Simulation summary

With GGA-PBEsol, we obtain for 4H-SiC (P6₃mc) a crystal density of 3.221 g/cm3, a mean nearest-neighbour distance of 1.885 angstrom, a cell parameter a of 3.078 angstrom, a cell length c of 10.08 angstrom and a shortest distance between silicon and a neighbouring atom of 1.883 angstrom. When it is measured, the density is 3.21 g/cm³ (4-layer polytype, ceramic, sintered, mixed 4H/6H, powder with 0.6 wt% O) and a = 3.07, c = 10.1 Å (4H, 300 K).

With GGA-PBE, we obtain for Nb (Im-3m) a crystal density of 8.547 g/cm3, a mean nearest-neighbour distance of 2.862 angstrom, a cell parameter a of 3.305 angstrom and a ⟨d⟩ from the Nb site to its 8 NNs of 2.862 angstrom. Experiment gives Nb (Im-3m) a density of 8.5 g/cm³ (298 K, rounded value) and a = 3.3 Å (293 K, X-ray diffraction).

Calculations on ordered Mg₀.₂₅Cd₀.₅Hg₀.₂₅Se (Cm) with r2SCAN meta-GGA yield a crystal density of 5.592 g/cm3, a mean nearest-neighbour distance of 2.620 angstrom, a cell parameter a of 15.95 angstrom, a unit-cell parameter b of 4.326 angstrom, a cell length c of 7.453 angstrom and a β angle of the conventional unit cell of 117.8 °.

Calculations on NbSi₃C₂Ge₂ (P3m1) with GGA-PBEsol yield a crystal density of 5.069 g/cm3, a mean nearest-neighbour distance of 2.115 angstrom, a cell parameter a of 3.084 angstrom, a cell length c of 13.78 angstrom and a ⟨d⟩ from the Nb site to its 10 NNs of 2.910 angstrom.

Calculations on ordered Rb₀.₅K₀.₅SbO₃ (P4/mmm) with GGA-PBEsol yield a crystal density of 5.966 g/cm3, a mean nearest-neighbour distance of 2.170 angstrom, a cell parameter a of 5.675 angstrom, a cell length c of 4.011 angstrom and a ⟨d⟩ from the Sb site to its 5 NNs of 2.006 angstrom.

Calculations on In₂B₂P₃Sb (Amm2) with GGA-PBEsol yield a crystal density of 5.072 g/cm3, a mean nearest-neighbour distance of 2.178 angstrom, a cell parameter a of 3.295 angstrom, a unit-cell parameter b of 7.923 angstrom, a cell length c of 11.69 angstrom and a ⟨d⟩ from the B site to its 4 NNs of 2.099 angstrom.

Calculations on NbPt₂Si₃ (Pmc2₁) with r2SCAN meta-GGA yield a crystal density of 10.26 g/cm3, a mean nearest-neighbour distance of 2.455 angstrom, a cell parameter a of 3.561 angstrom, a unit-cell parameter b of 9.357 angstrom, a cell length c of 5.514 angstrom and a ⟨d⟩ from the Nb site to its 10 NNs of 2.726 angstrom.

With rev-vdW-DF2, we obtain for ordered Zr₀.₂₅Ti₀.₇₅SSe (P3m1) a crystal density of 4.397 g/cm3, a mean nearest-neighbour distance of 2.514 angstrom, a cell parameter a of 3.510 angstrom, a cell length c of 24.03 angstrom and a ⟨d⟩ from the Ti site to its 6 NNs of 2.485 angstrom.